Simulation summary

Within ωB97X-D3(BJ), the transition state of the gas-phase protolysis IrF6 + CH3C(O)OH → Ir(CH3C(O)O)F5 + HF (quartet path) is found to have a breaking Ir–F bond length of 2.57 angstrom, a breaking-bond Ir-F MBO of 0.18, a breaking H–O bond length of 1.70 angstrom, a breaking-bond H-O MBO of 0.06, a forming Ir–O bond length of 2.60 angstrom and a Mayer bond order of the incipient Ir···O bond of 0.11.